First-principles data

MnNi7 [Fm-3m], Fe substituting for Mn, 1 in 4 | DFT (r2SCAN) | unit cell dimension a 7.016 Å | avg. dopant–NN distance (12 neighbors) 2.462 Å | per-atom volume change ΔV/V_0 -0.315 %
monoclinic TaMo3Ge7Si [#6], substitutional tungsten impurity at the molybdenum site (WMo) (next to 9 Ge), 1 out of 6 | DFT (r2SCAN) | unit cell dimension a 6.368 Å | b-axis lattice constant 3.440 Å | c 8.635 Å | avg. dopant–NN distance (9 neighbors) 2.676 Å | per-atom volume change ΔV/V_0 0.039 %
trirutile-type MgTa2O6, substitutional tin impurity at the tantalum site (SnTa), 1 out of 8 | DFT (r2SCAN) | unit cell dimension a 4.732 Å | c 9.231 Å | avg. dopant–NN distance (6 neighbors) 2.053 Å | per-atom volume change ΔV/V_0 0.776 %
TiNbWAl [F-43m] | DFT (r2SCAN) | unit cell dimension a 6.404 Å | crystallographic density D_x 8.894 g cm⁻³ | average nearest-neighbor distance ⟨d_NN⟩ 2.773 Å | shortest interatomic distance d_min 2.773 Å
monoclinic Cu2SnTe3 [#8] | DFT (r2SCAN) | unit cell dimension a 7.480 Å | b-axis lattice constant 12.99 Å | c 4.361 Å
Cd5ZnSe5Te [Pmm2], Au substituting for Cd (site 5 of 5), 1 in 10 | DFT (r2SCAN) | unit cell dimension a 4.274 Å | b-axis lattice constant 4.301 Å | c 18.60 Å | avg. dopant–NN distance (4 neighbors) 2.594 Å | per-atom volume change ΔV/V_0 -0.999 %
cubic Hf3N4 [#220], substitutional arsenic impurity at the nitrogen site (AsN), 1 out of 16 | DFT (r2SCAN) | unit cell dimension a 6.962 Å | per-atom volume change ΔV/V_0 11.64 %
monoclinic AuPO4 [#15] | DFT (r2SCAN) | unit cell dimension a 7.750 Å | b-axis lattice constant 5.684 Å | c 7.747 Å | crystallographic density D_x 5.731 g cm⁻³ | average nearest-neighbor distance ⟨d_NN⟩ 1.616 Å | conventional unit cell angle β 97.56 deg